DFT results

A Ce atom occupying a Ca lattice site in orthorhombic BaCaO2 [Pnma] was studied in r²SCAN with HSE06 band edges (remark: further charges may be stable), where its (2+/+) charge transition level above the VBM equals 2.43 eV, its (2+/+) charge transition level below the CBM equals 1.84 eV, its (+/0) charge transition level above the VBM equals 3.87 eV and its (+/0) charge transition level below the CBM equals 0.39 eV.